DFT results

Q: What does rev-vdW-DF2 give for (CH3)2NNH2* → CH3N(CH2)NH2* + H*, Ru(0001), 1.9 chd nm⁻² precoverage (1.59 nm² cell, chd: 1,3-cyclohexadiene) (remark: this method missed its lab check on clean surfaces' barriers; the clean surface's cell may differ in width)?
A: The difference in gas-referenced transition-state energy between the covered and clean surfaces (covered − clean) is 0.51 eV.